{"formula": "ZnGeN₂", "sg": "Pmc2₁", "xc": "G0W0 with spin-orbit coupling", "calculated energy band gap [eV]": 2.9, "experiment": "ZnGeN2 (orthorhombic, Pna21): band gap = 3.3 eV (direct)"}
{"formula": "SbNOF₆", "sg": "P1", "xc": "HSE", "calculated energy band gap [eV]": 5.2}